Calculated properties

According to harmonic transition-state theory on r2SCAN+rVV10//rev-vdW-DF2, the splitting of surface-bound CHNH into surface-bound CNH and one hydrogen adatom on the (001) face of beta-Mo2N terminated by molybdenum and nitrogen (remark: the same calculation in rev-vdW-DF2 missed its lab check on barriers) has a log10 of the forward rate constant in s⁻¹ at 200 °C of 8.2, a log10 of the forward rate constant in s⁻¹ at 300 °C of 9.1 and a log10 of the forward rate constant in s⁻¹ at 400 °C of 9.7.
According to r2SCAN+rVV10, perovskite CaTiO3 with 7 Hf for Ti in 8 formula units (one quasi-random cell, stress-free, space group P-1) (remark: not checked against measurements) has an O weight at the valence band maximum (VBM) of 0.94, a Hf weight at the valence band maximum (VBM) of 0.05, a Ti contribution to the conduction band minimum of 0.76, a Hf contribution to the conduction band minimum of 0.13 and an O contribution to the conduction band minimum of 0.10.
At the r²SCAN level, the Si_Hf-Sc_Hf complex in baddeleyite-type HfO2 (charge -1, C1 symmetry, local vibrational mode: the highest of 2, mainly a stretch of O-Si) (remark: its lab check passed, but had no case like this) shows a change in harmonic wavenumber when the defect's silicon-28 atom is replaced by silicon-30 of -5.5 cm-1 and a ¹⁶O → ¹⁸O isotope shift of the harmonic frequency for an O atom 1.63 Å from the defect Si atom of -40.4 cm-1.
According to PBEsol (partly with r2SCAN force constants) + T-matrix and Boltzmann transport, Ti on Ga's site in ZnInGaO4 (R3m) (ordered model, charge +1, no free-carrier scattering, 1e20 defects/cm³, averaged over directions) (remark: the same calculation in r2SCAN missed its lab check on dopants that give free carriers; the defect's scattering is probably a little low; the real, disordered material conducts heat much less well) has a κ_lat(200 K) of 38.8 W/(m K), a κ_lat(400 K) of 15.8 W/(m K) and a κ_lat(600 K) of 9.85 W/(m K).